harmonic transition-state theory on RPBE//rev-vdW-DF2 gives the Langmuir–Hinshelwood step cyclo[CH(O)CHCH2CHCHCH](a) + O(a) → cyclo[CCH(O)CHCHCHCH2](a) + OH(a) over Rh(211) a log10 of the forward rate constant in s⁻¹ (200 °C, per site at unit coverages) of 1.2, a log10 of the forward rate constant in s⁻¹ (300 °C, per site at unit coverages) of 3.3, a log10 of the forward rate constant in s⁻¹ (400 °C, per site at unit coverages) of 4.8 and a log10 of the backward rate constant in s⁻¹ (300 °C, per site at unit coverages) of 4.4.
r2SCAN+rVV10 on rescaled rev-vdW-DF2 geometries gives one boron atom incorporated on the aluminum sublattice in the outermost plane of the aluminum-terminated (110) face of Al3Ti (remark: the same calculation in rev-vdW-DF2 missed its lab check on pure metals) a substitution energy (B taken from gaseous BH3 minus 3/2 H2, Al returned to solid Al) of 0.43 eV and a segregation energy (from the like site 5.4 Å deep, negative if this site is favored) of -0.68 eV.
r2SCAN+rVV10 gives a free-standing (010) film of 3 cation layers cut from polar orthorhombic (Pca21) Hf0.5Zr0.5O2 (polar axis c, Hf and Zr in alternate planes, bare) (remark: not checked against measurements) an energy of the crystal that it was cut from relative to the bulk monoclinic (P21/c) phase of 38.7 meV per cation.
HSE06 on r2SCAN geometries predicts that a Zn atom (bonded to 4 O; 3.96 Å from the defect) at an O vacancy (charge +2; the missing O was bonded to 3 In and 1 Zn; nearest metals Zn at 1.7 Å, In at 2.6 Å, In at 2.7 Å, In at 2.8 Å and Zn at 3.2 Å) in amorphous In-Zn oxide (In:Zn = 1:3) (remark: such values missed their lab check; a learned potential made the glass; includes a lasting rearrangement of the glass) has a quadrupole coupling C_Q of ⁶⁷Zn of 25.4 MHz.